We ran r2SCAN+D3(BJ) on a 2D slab of Sb₂Te₃ (antimony telluride) (+6% in-plane biaxial strain) and found that its electron affinity is 5.06 eV. When a sheet of Ge2SeTe (+1.5% biaxial strain in its plane) is calculated with HSE06@PBE, the electron affinity is 3.48 eV. We ran PW91 on a 2D slab of W₃S₄Se₂ (remark: doubtful) and found that its electron affinity is 4.07 eV. When a 2D slab of BiSb₃Se₄Te₂ is calculated with r2SCAN+rVV10, the electron affinity is 4.77 eV. We ran HSE on a 2D slab of HfS₂ (hafnium disulfide) (keeping the HfSe₂ lattice) and found that its electron affinity is 4.70 eV. When a sheet of InGa5Te6 is calculated with r2SCAN+D3(BJ), the electron affinity is 3.51 eV. We ran HSE03 on a 2D slab of ordered W₀.₅Mo₀.₅Se₂ and found that its electron affinity is 3.58 eV. When a 2D slab of SnSSe is calculated with PBE+D3(BJ) (remark: doubtful), the electron affinity is 5.05 eV. We ran PBEsol+SOC on a 2D slab of AlBSb₂ and found that its electron affinity is 4.20 eV. When a 2D slab of Bi₃SbTe₆ (-3% in-plane biaxial strain) is calculated with PBE+D3(BJ) (remark: doubtful), the electron affinity is 3.01 eV. When a sheet of ZrTi2SnS8 (+4% biaxial strain in its plane) is calculated with PBEsol+SOC, the electron affinity is 5.86 eV. We ran HSE on a 2D slab of ZnSnBr₆ and found that its electron affinity is 5.02 eV. When a 2D slab of BiSbS₃ is calculated with HSE06@PBE (remark: doubtful), the electron affinity is 5.09 eV. When a 2D slab of H₃OBr is calculated with GGA-PBE, the electron affinity is 2.26 eV. When a 2D slab of BiInS₃ is calculated with HSE03, the electron affinity is 5.81 eV. We ran HSE06+D3(BJ) on a sheet of LiCuBr2 (-1% uniaxial strain in its plane, at right angles to a shortest lattice vector) (remark: doubtful: the reference from which the result counts may be unsound) and found that its electron affinity is 2.71 eV. When a 2D slab of PtSSe (+1% in-plane biaxial strain) is calculated with MS2 (remark: doubtful), the electron affinity is 4.81 eV. When a 2D slab of MoTe₂ (molybdenum ditelluride) is calculated with r2SCAN+rVV10, the electron affinity is 3.91 eV. When a 2D slab of GeS (germanium monosulfide) (uniaxial ΔL/L0 = -1.2% along the in-plane direction orthogonal to a shortest lattice vector) is calculated with LDA, the electron affinity is 3.50 eV. We ran GGA-PBE on a 2D slab of AlP (aluminum phosphide) and found that its electron affinity is 3.03 eV. We ran PBEsol+D3(BJ) on a 2D slab of CuI (copper(I) iodide) and found that its electron affinity is 2.55 eV. When a 2D slab of Bi₂S₃ (bismuth sulfide) is calculated with rVV10, the electron affinity is 5.52 eV. We ran PW91 on a sheet of CdF2 (+1% biaxial strain in its plane) and found that its electron affinity is 4.95 eV. We ran r²SCAN on a 2D slab of ZrNCl (zirconium nitride chloride) and found that its electron affinity is 4.74 eV. We ran r²SCAN on a 2D slab of ordered W₀.₅Mo₀.₅Te₂ (+1% in-plane biaxial strain) and found that its electron affinity is 3.78 eV. When a sheet of InGe2SbS5 is calculated with GGA-PBEsol (remark: doubtful), the electron affinity is 5.34 eV. When a 2D slab of ordered Hf₀.₇₅Ti₀.₂₅Se₂ is calculated with rev-vdW-DF2, the electron affinity is 5.38 eV. When a 2D slab of Bi₃SbS₆ is calculated with GGA-PBEsol (remark: doubtful), the electron affinity is 5.34 eV. We ran rev-vdW-DF2 on a sheet of WS2 and found that its electron affinity is 3.99 eV. We ran GGA-PBE on a sheet of ZrSe2 and found that its electron affinity is 5.18 eV. When a 2D slab of MnBi₂Te₄ (+1.5% in-plane biaxial strain) is calculated with GGA-PBE, the electron affinity is 4.07 eV. When a 2D slab of ZnPbCl₆ is calculated with r²SCAN, the electron affinity is 6.19 eV.